## TiMo2VS8 (titanium molybdenum vanadium sulfide) (P3m1, No. 156), Se_S (site 2 of 8), 1 in 24
DFT-LDA results
remark: doubtful: it includes the strain energy of another functional's geometry
substitution energy: 0.62 eV

## wurtzite-derived Mg2PN3, Ir_Mg, 1 in 12
DFT-LDA results
remark: doubtful: it includes the strain energy of another functional's geometry
substitution energy: 5.68 eV

## BeSe (beryllium selenide) (P4/nmm, No. 129), Sb_Se, 1 in 16
r2SCAN+D3(BJ) results
substitution energy: 3.42 eV

## Be3Nb intermetallic (R-3m, No. 166), W_Nb (16-fold site), 1 in 12
HSE results
remark: doubtful: it includes the strain energy of another functional's geometry
substitution energy: -0.08 eV

## Co3Sn7 intermetallic (Im-3m, No. 229), Ga_Sn (7-fold site), 1 in 28
GGA-PBEsol results
remark: doubtful
substitution energy: -0.36 eV

## WMoS2Se2 (Pmn2_1, No. 31), Cr_W, 1 in 4
r²SCAN results
remark: doubtful: it includes the strain energy of another functional's geometry
substitution energy: 0.83 eV

## Y2AgSn (P4/mmm), Cu substituting for Ag, 1 in 8
r2SCAN+rVV10 results
substitution energy: 0.18 eV

## Hf5NbN6 (hafnium niobium nitride) (P-6m2, No. 187), O_N (site 3 of 3), 1 in 24
GGA-PBEsol results
substitution energy: -0.94 eV

## LaCO (C2/m, No. 12), As_C, 1 in 8
DFT-LDA results
remark: doubtful: it includes the strain energy of another functional's geometry
substitution energy: 1.85 eV

## Pd5S2 (P-1), Mn substituting for Pd (10-fold site), 1 in 20
DFT-LDA results
remark: doubtful: it includes the strain energy of another functional's geometry
substitution energy: 0.10 eV

## K4MgCdSn2 intermetallic (P-6m2, No. 187), Sr_K (next to 4 K, 3 Mg and 4 Sn), 1 in 16
GGA-PBEsol results
remark: doubtful
substitution energy: -0.49 eV

## In5GaP5As (P3m1, No. 156), Sb_P (site 4 of 5), 1 in 20
r2SCAN+rVV10 results
substitution energy: 0.78 eV

## BaH2At (Cm, No. 8), Se_At (22-fold site), 1 in 8
r²SCAN results
substitution energy: 1.91 eV

## Ga7AlP2As6 (R3m, No. 160), In_Ga (site 4 of 7), 1 in 21
GGA-PBEsol results
substitution energy: 0.29 eV

## VPd12 (Im-3), Zn substituting for Pd, 1 in 24
WC results
remark: doubtful: it includes the strain energy of another functional's geometry
substitution energy: -1.25 eV

## Sn4S6SeTe (Cm, No. 8), Ga_Sn (next to 5 S and 1 Te), 1 in 8
HSE results
remark: doubtful: it includes the strain energy of another functional's geometry
substitution energy: 0.62 eV